Computed values

When SrIr2Zn3 (space group Cmcm) is calculated with r2SCAN meta-GGA, the n(Ir 5d) per atom summed over filled states is 8.6, the centre of gravity of the occupied Ir 5d states with respect to the Fermi energy is -2.29 eV, the n(Zn 3d) per atom summed over filled states is 10 and the centre of gravity of the occupied Zn 3d states with respect to the Fermi energy is -7.15 eV.